* alpha-aluminium oxide, Mg_Al-H_i complex, total magnetic moment 2 μB for q = +2 and 1 μB for q = +1: DD-r²SCAN (remark: it has rearranged away from the named sites; one charge is never the lowest (negative U); such values missed their lab check) PL band width W(0 K) for electron capture by the +2 state 0.79 eV
* amorphous In-Ga oxide (In:Ga = 3:1), O atom (bonded to 2 In and 1 Ga; 3.23 Å from the defect) at interstitial H (charge -1; as H on metal; nearest metals In at 1.8 Å, In at 1.9 Å, Ga at 2.8 Å, In at 3.1 Å and In at 3.4 Å): r2SCAN (remark: not checked against measurements; a learned potential made the glass; usually not the lowest form at this charge; without the cell's charged background, about 0.2 eV higher per unit of positive charge; with the core hole its sign may differ) initial-state ΔBE(O 1s) vs. the O mean in the defect-free film 0.11 eV, change in the atom's initial-state O 1s binding energy on introducing the defect -0.16 eV
* hydroxylated (101) surface of α-cristobalite SiO2, 4.9 OH nm⁻², all single silanols, reaction O-As(OEt)2* + Sb(SiMe3)3 → O-As(OEt)(Sb(SiMe3)2)* + SiMe3(OEt) (ligand swap with a co-reactant; following O-H* + As(OEt)3 → O-As(OEt)2* + EtOH; the grafted As is bonded to one O of the surface), 1.63 nm² surface cell: r²SCAN+rVV10 ZPE(TS) − ZPE(adsorbed state) -0.03 eV, zero-point vibrational contribution to the energy of the activated complex, relative to the separated reactants -0.02 eV, ZPE correction to the adsorption energy of the unreacted adsorbed state 0.00 eV, zero-point vibrational contribution to the energy of reaction, from isolated reactants to isolated products 0.01 eV
* reaction Hf(HN(CH3)2)Cp(NH)* → HfCp(NH)* + HN(CH3)2* on Hf/N-terminated HfN(100): harmonic transition-state theory on optB88-vdW//rev-vdW-DF2 (remark: the same calculation in rev-vdW-DF2 missed its lab check on barriers) log10 of the forward rate coefficient in s⁻¹ at 200 °C 11.3, log10 of the forward rate coefficient in s⁻¹ at 300 °C 11.6, log10 of the forward rate coefficient in s⁻¹ at 400 °C 11.7, lg(k_rev/s⁻¹) at 300 °C, site-normalised, unit coverages 4.8
* interstitial H atom near the interface of a HfSiO4 layer on Si(001), 0.2 Å into the amorphous HfSiO4 from interface 1, the upper (001) face of Si against HfSiO4, bonded to 1 Si at charge +1, bonded to 1 Si at charge -1, Fermi level at the VBM of Si, against H2 molecules: HSE06 (remark: one site in one model; not converged with the cell's size; not checked against measurements) formation energy (q = +1) -0.87 eV
* the aqueous reaction Si(OH)3(N(CH3)(SiH3)) + HF → SiH3(NHCH3) + SiF(OH)3, undissociated molecules at 1 mol/L in pure water, no explicit solvent: ωB97M-V/SMD//B3LYP-D4 (remark: checked against only a few measurements; the continuum hydrates HF too weakly) ΔG of reaction (25 °C) -78.5 kJ mol⁻¹, change in electronic energy on reaction -68.4 kJ mol⁻¹
* the aqueous reaction CH3C(O)OOH + H16GeOSi9 (SMILES O[Si]12[SiH2][SiH]3[SiH2][SiH]([SiH2][SiH]([SiH2]3)[GeH2]1)[SiH2]2) → CH3COOH + H16GeO2Si9 (SMILES O[Si]12[O][GeH2][SiH]3[SiH2][SiH]([SiH2][SiH]([SiH2]3)[SiH2]1)[SiH2]2), undissociated molecules at 1 mol/L in pure water, no explicit solvent: PBE0-D3(BJ)/SMD//B3LYP-D4 (remark: checked against only a few measurements) ΔG of reaction (25 °C) -404.5 kJ mol⁻¹
* bixbyite In2O3 (Ia-3), N on O's site, net spin 2 μB at charge +3 and 1 μB at charge +2: r2SCAN (remark: from an extrapolated curve; such values missed their lab check) Franck–Condon relaxation energy in charge state +2 after a vertical transition from charge state +3 1.23 eV, S (q = +2, from the q = +3 geometry) 41
* rock-salt magnesium monoxide, Tc_Mg, total magnetic moment 1 μB for q = 0 and 0 μB for q = -1: r2SCAN (remark: the carrier changes its orbital on the way; from an extrapolated curve; such barriers missed their lab check, and real ones can be far lower) classical thermal barrier for hole capture from the 1D configuration-coordinate model, starting charge state -1 2.34 eV
* iron monoaluminide (Pm-3m), sheared along [001] on (110), cell otherwise free to relax: r2SCAN (remark: a lower, probably false magnetic state was set aside; run without spin, though a magnetic state lies lower at the highest stress; past the first instability in r2SCAN) bond distance r_Fe–Al (bond with the largest elongation, shear strain 17.5%) 2.724 Å, bond distance r_Fe–Al (bond with the largest elongation, shear strain 21%) 2.786 Å, bond distance r_Fe–Al (bond with the largest elongation, shear strain 24.5%) 2.850 Å, bond distance r_Fe–Al (bond with the largest elongation, shear strain 28%) 2.915 Å, bond distance r_Fe–Al (bond with the largest elongation, shear strain 31.5%) 2.978 Å, bond distance r_Fe–Al (bond with the largest elongation, shear strain 35%) 3.040 Å
* one B atom on free-standing monolayer h-BN with a four-atom hole (one B and its three neighbours): r²SCAN+rVV10 (remark: barely checked against measurements) E_ads at the preferred site (vs. isolated atom, > 0 if bound) 4.04 eV, relative stability vs an adatom on the pristine sheet at the deepest site (negative = more stable) -3.40 eV
* PtSSe (Se-Pt-S upward) on ZrS2, AbC AcB stacked heterobilayer, anion positions in capital letters, lowest plane first, strained to remove the lattice mismatch: optB86b-vdW (remark: not checked against measurements) change in electrostatic potential from the bottom vacuum to the top vacuum -658.4 mV, interlayer shear mode of rigid layers 17.3 1/cm, rigid-layer LBM frequency 35.0 1/cm
* gaseous NI2, name: nitrogen diiodide: CCSD(T)//ωB97X-D3(BJ) (remark: not checked against measurements; this method's vertical and adiabatic electronic energies are in an impossible order, so at least one is poor) vertical IP 8.71 eV
* diffusion of Zr through the fcc Rh lattice: RPBE (remark: the same calculation in r2SCAN missed its lab check) Q_d, including any defect formation 3.23 eV
* hexagonal gallium mononitride, S_N-Sn_Ga complex, net magnetization 0 μB (q = +2), 1 μB (q = +1), metastable geometry for q = +2: DD-r²SCAN (remark: the pair isn't bound at some charges; from an extrapolated curve; such values missed their lab check) Franck–Condon relaxation energy in charge state +1 after a vertical transition from charge state +2 0.80 eV, S (q = +1, from the q = +2 geometry) 27
* amorphous Ga-Zn oxide (Ga:Zn = 1:5), O atom (bonded to 4 Zn at 1.93 to 2.01 Å), defect-free, quenched sample 3: r2SCAN (remark: such values missed their lab check; a learned potential made the glass) C_Q(¹⁷O) 2.65 MHz, quadrupolar asymmetry 0.60
* m-hafnium dioxide, F_O-Sc_Hf complex, net charge -1, electron spin 1/2, host O site with 3 bonds to Hf averaging 2.08 Å, symmetry close to C1: PBEsol on HSE06 geometries N↑ − N↓ summed over all F atoms 0.01 electrons, N↑ − N↓ summed over all Hf atoms 0.62 electrons, N↑ − N↓ summed over all O atoms 0.36 electrons, N↑ − N↓ summed over all Sc atoms 0.00 electrons
* amorphous In-Zn oxide (In:Zn = 1:1), O atom (bonded to 2 In and 2 Zn; 2.81 Å from the defect) at an O vacancy (charge +2; the missing O was bonded to 2 In and 2 Zn; nearest metals In at 2.4 Å, In at 2.7 Å, Zn at 2.7 Å, Zn at 2.7 Å and Zn at 2.7 Å): r2SCAN (remark: not checked against measurements; a learned potential made the glass; without the cell's charged background, about 0.2 eV higher per unit of positive charge; with the core hole its sign may differ) initial-state ΔBE(O 1s) vs. the O mean in the defect-free film 0.37 eV, change in the atom's initial-state O 1s binding energy on introducing the defect 0.25 eV
* a-InGaZnO (In:Ga:Zn = 5:1:6), O atom (neighbours Zn at 1.97 Å (which has 4 O), In at 2.20 Å (3 O), In at 2.23 Å (6 O), In at 2.41 Å (6 O); 2.62 Å from the defect) at an O vacancy (charge 0; the missing O was bonded to 1 In and 2 Zn; nearest metals In at 1.3 Å, Zn at 1.7 Å, Zn at 2.7 Å, Zn at 2.8 Å and Zn at 3.2 Å): LAK with a full core hole on r²SCAN geometries (remark: such values missed their lab check; a learned potential made the glass; includes a lasting rearrangement of the glass) O K-edge absorption onset shift relative to the same atom without the defect -0.03 eV, O K-edge XAS centroid shift vs. the same atom in the defect-free structure -0.22 eV
* SiO2 on (11-20) 4H-SiC, O vacancy (charge 0; 0.6 Å into the amorphous SiO2 from the interface; nearest its centre are Si at 1.3 Å, Si at 1.5 Å and O at 2.3 Å) in a stack: PBEsol on HSE06 geometries (remark: atoms' shifts narrowly missed their lab check; one small model of the interface) defect-induced initial-state Si 2p core-level shift for one atom 3.4 Å from the defect center -0.11 eV, defect-induced initial-state O 1s core-level shift for one atom 3.5 Å from the defect center 0.02 eV, initial-state contribution to the defect-induced Si 2p binding-energy shift ΔE_B of an individual atom 3.6 Å from the defect center (algebraically lower of 2 distinct shifts at that distance) 0.00 eV, defect-induced initial-state Si 2p binding-energy shift for one atom 3.6 Å from the defect center (higher-valued of 2 site types at that distance) 0.12 eV
* α-SnO (P4/nmm), K on Sn's site, charge -1, atom: Sn with 4 O at 2.15 to 2.30 Å, 3.7 Å from the defect: r²SCAN ΔSCF (remark: such values missed their lab check, which had only other elements) Sn 3d binding energy shift with respect to the pristine bulk -0.39 eV, initial-state contribution to the Sn 3d core-level shift relative to the perfect crystal -0.38 eV, final-state relaxation contribution to the Sn 3d BE shift from the perfect-lattice value -0.01 eV
* CoF2(110), reaction CoCl* + F* + HCl(g) → CoCl2* + HF(g) at a top Co atom (originally bonded to 5 F), 1.25 nm² cell: HSE06-D3(BJ)//r²SCAN+rVV10 (remark: not checked against measurements; a structure isn't fully relaxed) ligand-uptake reaction energy -0.32 eV
* wurtzite aluminium nitride, Zn_Al-v_Al complex, charge -1, spin 3/2, about Cs symmetry, nucleus: Al with 4 N at 1.83 to 1.90 Å, 3.86 Å from the atom with the most spin, mean of 2 alike: r²SCAN on HSE06 geometries ²⁷Al quadrupolar coupling constant -6.33 MHz, Voronoi spin population of the atom 0.001 electrons
* bare Si0.5Ge0.5(100), with buckled dimers (p(2×2)), As atom (in AsH2; bonded to 2 H, and to Si of the surface) of reacted AsH3 (split into AsH2 (on Si) and H (on Si)), coverage 0.82 per nm²: HSE06 ΔSCF on r²SCAN+rVV10 geometries (remark: its lab check passed, but had no case like this; one random arrangement of the alloy; its calibration, in a metal, may not carry over; other products may be lower) binding energy E_b of the arsenic 3d5/2 level with respect to the vacuum level of the surface without adsorbates (calibrated to one measured line) 46.24 eV
* H2 adsorbate on Al/Cu-terminated η2-CuAl(001) slab (axes b < c < a): rev-vdW-DF2 (remark: this method missed its lab check on binding energies) harmonic ΔG_ads at 200 °C, 10 Pa 0.68 eV, harmonic ΔG_ads at 300 °C, 10 Pa 0.83 eV, harmonic ΔG_ads at 400 °C, 10 Pa 0.96 eV
* a-InGaZnO (In:Ga:Zn = 1:1:2), In atom (with a share of the trapped electrons; neighbours O at 2.17, 2.18, 2.50 and 2.53 Å; nearest metal Zn at 2.66 Å; 1.79 Å from the defect) at an O vacancy holding one H (charge -1; as H on metal; the missing O was bonded to 1 In and 3 Zn; nearest metals Zn at 1.7 Å, In at 1.8 Å, Zn at 2.2 Å, Zn at 2.5 Å and Zn at 3.5 Å): HSE06 on r²SCAN geometries (remark: such values missed their lab check, which had only other elements; a learned potential made the glass; it may ionize in a larger cell; metals trap two of the electrons, and in HSE06 such forms are almost never as stable as charge +1; the sign means little, as η is near 1) QCC C_Q for In-115 276 MHz, quadrupolar asymmetry 0.97
* amorphous In-Ga oxide (In:Ga = 1:5), Ga atom (bonded to 4 O; 3.87 Å from the defect) at interstitial H (charge -1; as H on metal; nearest metals Ga at 1.5 Å, In at 2.3 Å, Ga at 2.3 Å, Ga at 3.5 Å and Ga at 3.5 Å): HSE06 on r²SCAN geometries (remark: such values missed their lab check; a learned potential made the glass; usually not the lowest form at this charge; includes a lasting rearrangement of the glass) ⁷¹Ga C_Q -29.9 MHz
* a bilayer of SnSSe (S-Sn-Se from the bottom) on SnSe2 in AbC AcB stacking, sites lettered from the bottom, anions in capitals, strained to a common lattice: HSE06-D3(BJ) on r²SCAN+rVV10 geometries (remark: not checked against measurements) change in electrostatic potential from the bottom vacuum to the top vacuum 282.6 mV
* platinum (Fm-3m), I_i, other low-energy I position, CN = 6 (Pt), 1.97 Å to the nearest regular Pt lattice site: r2SCAN (remark: run without spin, though r2SCAN would give the crystal moments) smallest ħω of the three localized I modes in a rigid host lattice 27 meV, energy quantum of the second-highest of the three localised iodine vibrations with the host held fixed 27 meV, vibrational quantum hν of I in a rigid host (stiffest of three modes) 27 meV
* a-InGaZnO (In:Ga:Zn = 2:1:2), In atom (bonded to 6 O; 3.74 Å from the defect) at interstitial H (charge -1; as H on metal; nearest metals Zn at 1.7 Å, Zn at 1.7 Å, In at 3.2 Å, In at 3.2 Å and Zn at 3.5 Å): LAK on r²SCAN geometries (remark: such values missed their lab check, which had only other elements; a learned potential made the glass; usually not the lowest form at this charge) QCC C_Q for In-115 281 MHz
* a-InGaZnO (In:Ga:Zn = 2:3:1), Ga atom (bonded to 5 O; 3.93 Å from the defect) at interstitial H (charge -1; as a hydroxyl; nearest metals Ga at 2.5 Å, In at 2.7 Å, Ga at 2.9 Å, In at 2.9 Å and Ga at 3.1 Å): r2SCAN (remark: not checked against measurements; a learned potential made the glass; metals trap two of the electrons, and in HSE06 such forms are almost never as stable as charge +1; without the cell's charged background, about 0.2 eV higher per unit of positive charge; with the core hole its sign may differ) initial-state ΔBE(Ga 1s) vs. the Ga mean in the defect-free film 0.09 eV, change in the atom's initial-state Ga 1s binding energy on introducing the defect -0.03 eV
* non-crystalline Ta2O5 carrying 4.7 OH per nm² of surface, C atom (in C6H16HfN2; bonded to 2 H, N and C; one of 2 alike) of the adsorbed product of the step O-H* + O-Hf(NEtMe)3* → (O)2Hf(NEtMe)2* + HNEtMe (earlier: Hf(NEtMe)4 binds at O-H and loses NEtMe as HNEtMe), θ = 0.79 nm⁻²: r²SCAN on r²SCAN+rVV10 geometries (remark: one small patch, and a learned potential made the glass; the surface is metastable, as it has a lower form; the product may have lower forms) ground-state Bader charge of C 0.40 e, final-state Bader charge of C, including the core-hole charge -0.73 e, change in adsorbate Bader electron population from the ground state to the core-hole state (overestimates electron transfer) 0.11